DFT results

crystal; space group; system; method; result; experiment
TaVNbCN2; Amm2; 2 + 2 superlattice; r2SCAN; "density 9.288 g/cm³; mean distance to the nearest neighbour 2.067 Å; lattice constant a 11.30 Å; lattice constant b 9.033 Å; lattice constant c 5.114 Å; mean distance from Ta to its 6 nearest neighbours 2.164 Å"; -
HfZr3C2N2; Pmm2; 2 + 2 superlattice; r2SCAN; "density 8.416 g/cm³; mean distance to the nearest neighbour 2.274 Å; lattice constant a 3.272 Å; lattice constant b 6.551 Å; lattice constant c 9.282 Å; mean distance from N to its 6 nearest neighbours 2.327 Å"; -
In4AlGaN6; Pc; 2 + 2 superlattice; PBEsol; "density 6.354 g/cm³; mean distance to the nearest neighbour 2.025 Å; lattice constant a 8.384 Å; lattice constant b 6.789 Å; lattice constant c 5.877 Å; β of the conventional cell 90.01 °"; -
TaAsP; Pmmn; 2 + 2 superlattice; PBE; "density 10.08 g/cm³; mean distance to the nearest neighbour 2.673 Å; lattice constant a 3.330 Å; lattice constant b 8.282 Å; lattice constant c 6.851 Å; mean distance from As to its 10 nearest neighbours 2.805 Å"; -
Y2Ag2MgSn; P3m1; 1 + 1 superlattice; r2SCAN; "density 6.180 g/cm³; mean distance to the nearest neighbour 2.881 Å; lattice constant a 4.694 Å; lattice constant c 7.554 Å; mean distance from Sn to its 10 nearest neighbours 3.136 Å; mean distance from Mg to its 10 nearest neighbours 3.136 Å"; -
Sn2Ge2S4Se3Te; P3m1; 2 + 2 superlattice; PBE+D3(BJ); "density 5.347 g/cm³; mean distance to the nearest neighbour 2.596 Å; lattice constant a 3.641 Å; lattice constant c 23.68 Å; mean distance from Sn to its 6 nearest neighbours 2.691 Å; mean distance from Ge to its 6 nearest neighbours 2.538 Å"; -
TiMoSiGe; P-6m2; 2 + 2 superlattice; r2SCAN; "density 6.573 g/cm³; mean distance to the nearest neighbour 2.582 Å; lattice constant a 3.021 Å; lattice constant c 15.64 Å; mean distance from Ge to its 12 nearest neighbours 2.842 Å; mean distance from Si to its 12 nearest neighbours 2.799 Å"; -
ZnCdSeTe; P-4m2; 2 + 2 superlattice; PBEsol; "density 5.732 g/cm³; mean distance to the nearest neighbour 2.578 Å; lattice constant a 4.277 Å; lattice constant c 12.18 Å; mean distance from Cd to its 4 nearest neighbours 2.700 Å; mean distance from Zn to its 4 nearest neighbours 2.556 Å"; -
Cd2Mg2SeTe3; Pmm2; -; PBE; "density 4.562 g/cm³; mean distance to the nearest neighbour 2.732 Å; lattice constant a 4.572 Å; lattice constant b 9.148 Å; lattice constant c 6.399 Å; mean distance from Mg to its 4 nearest neighbours 2.763 Å"; -
Mg2CdZnSe2S2; Cm; 4 + 4 superlattice; r2SCAN; "density 4.803 g/cm³; mean distance to the nearest neighbour 2.601 Å; lattice constant a 12.57 Å; lattice constant b 3.802 Å; lattice constant c 13.19 Å; β of the conventional cell 100.4 °"; -
Cu; -; -; PBE; "density 8.811 g/cm³; mean distance to the nearest neighbour 2.568 Å; lattice constant a 3.632 Å; mean distance from Cu to its 12 nearest neighbours 2.568 Å"; density 8.93 g/cm³ (fcc), a = 3.616 Å (fcc)
ordered AlSb0.5As0.5; P-4m2; 2 + 2 superlattice; PBE; "density 3.889 g/cm³; mean distance to the nearest neighbour 2.575 Å; lattice constant a 4.236 Å; lattice constant c 11.93 Å; mean distance from As to its 4 nearest neighbours 2.524 Å; mean distance from Sb to its 4 nearest neighbours 2.660 Å"; -